First-principles data

A neutral Se vacancy (site 2 of 3) in WSe6ICl6 (P-1) (28-atom cell) was studied in rMS-RPBEl, where its density of states within about 0.4 eV of the Fermi level equals 0.589 states/eV per atom.
Within optB88-vdW, substitutional Au on the Pt site in strontium platinum germanide SrPt₄Ge₁₂ (Im3̄, no. 204) (12.5% Au) is found to have a density of states within about 0.4 eV of the Fermi level of 0.508 states/eV per atom.